Computed values

Formula, Space group, System, Method, Remark, Result, expt.
tetragonal ZnMnSn, P4/nmm, constrained to the MgMnSn lattice, GGA-PBEsol, -, lowest optical phonon at the zone centre (negative if imaginary) 74.97 cm⁻¹, -
tetragonal ordered ZnS0.5Se0.5, P-4m2, at 3 GPa, r2SCAN meta-GGA, -, lowest optical phonon at the zone centre (negative if imaginary) 61.58 cm⁻¹, -
tetragonal NaMgAsO4, I-4, -, r²SCAN+D3(BJ)-ATM, -, lowest optical phonon at the zone centre (negative if imaginary) 149.6 cm⁻¹; mean electronic relative permittivity 2.363; long-wavelength refractive index (mean over directions) 1.537; birefringence (extraordinary less ordinary index) 0.009, -
rhombohedral Ca3SiO5, R3m, "+1% uniaxial deformation along [0001], cell otherwise fixed", r2SCAN meta-GGA, -, lowest optical phonon at the zone centre (negative if imaginary) 72.36 cm⁻¹; mean electronic relative permittivity 3.030; long-wavelength refractive index (mean over directions) 1.741; birefringence (extraordinary less ordinary index) 0.003, "unstrained Ca3SiO5 (hatrurite, R3m): refractive index 1.718 (at 589 nm, along c), size of the birefringence 0.006 (at 589 nm, approximate value, natural mineral)"
rhombohedral SrPdH2, R-3m, -, BEEF-vdW, -, lowest optical phonon at the zone centre (negative if imaginary) 85.91 cm⁻¹, -
LiRuP2O6, R3, -, GGA-PBEsol, -, lowest optical phonon at the zone centre (negative if imaginary) 48.28 cm⁻¹, -
FrRbAg2Te2, P-3m1, at 4.5 GPa, r2SCAN meta-GGA, -, lowest optical phonon at the zone centre (negative if imaginary) 50.48 cm⁻¹, -
tetragonal AgCuAl3, I4mm, -, HSE06 hybrid DFT, -, lowest optical phonon at the zone centre (negative if imaginary) 39.37 cm⁻¹, -
monoclinic Pt2AgAu, P2/m, -, EAM (force field), -, lowest optical phonon at the zone centre (negative if imaginary) 57.54 cm⁻¹, -
BaFeO3, Pm-3m, -0.75% biaxial strain in the (001) plane, r2SCAN meta-GGA, -, lowest optical phonon at the zone centre (negative if imaginary) -76.74 cm⁻¹, -
tetragonal Cd2SnGeP4, I-4, +2.4% isotropic strain within the (100) plane, MACE-MPA-0+D3(BJ) (machine-learned potential), -, lowest optical phonon at the zone centre (negative if imaginary) 50.93 cm⁻¹, -
tetragonal Mg2CdZn2S5, I-4m2, -, r2SCAN meta-GGA, -, lowest optical phonon at the zone centre (negative if imaginary) 48.56 cm⁻¹; mean electronic relative permittivity 4.698; long-wavelength refractive index (mean over directions) 2.167; birefringence (extraordinary less ordinary index) -0.019, -
trigonal ordered CrS1.5Se0.5, P3m1, at 2 GPa, rVV10, -, lowest optical phonon at the zone centre (negative if imaginary) 31.84 cm⁻¹, -
pyrite-type TiO2, -, -, HSE06 hybrid DFT, -, lowest optical phonon at the zone centre (negative if imaginary) -228.0 cm⁻¹, -
L12 TiAl3, -, "(001) plane strained biaxially by +1%, remaining dimensions unchanged", r2SCAN meta-GGA, -, lowest optical phonon at the zone centre (negative if imaginary) 260.5 cm⁻¹, -
rhombohedral LiOsF6, R-3, -, r2SCAN meta-GGA, -, lowest optical phonon at the zone centre (negative if imaginary) 102.6 cm⁻¹, -
monoclinic CaNi3ZnAl, P2/m, -, GGA-PBEsol, -, lowest optical phonon at the zone centre (negative if imaginary) 118.7 cm⁻¹, -
Ti3Te2, I4/mmm, -, r²SCAN+D3(BJ), -, lowest optical phonon at the zone centre (negative if imaginary) 64.50 cm⁻¹, -
orthorhombic Ta3W5, Cmmm, -, PET-OMat-S (machine-learned potential), -, lowest optical phonon at the zone centre (negative if imaginary) 132.3 cm⁻¹, -
tetragonal SrCd2PtPb, I4mm, constrained to the SrMg2PtPb lattice, GGA-PBEsol, -, lowest optical phonon at the zone centre (negative if imaginary) 45.83 cm⁻¹, -
VN2S6, R3, -, DFT-LDA, doubtful: this method may have relaxed the cell to another structure than the given one, lowest optical phonon at the zone centre (negative if imaginary) 99.65 cm⁻¹, -
Ba2Pt2SnSbGe4, Amm2, -, r2SCAN meta-GGA, -, lowest optical phonon at the zone centre (negative if imaginary) 65.13 cm⁻¹, -
hexagonal Cu3C, P6_322, -, HSE06 hybrid DFT, -, lowest optical phonon at the zone centre (negative if imaginary) 56.62 cm⁻¹, -
InAl3Sb4, P3m1, +3% biaxial strain in the (11-20) plane, r2SCAN meta-GGA, -, lowest optical phonon at the zone centre (negative if imaginary) 35.95 cm⁻¹, -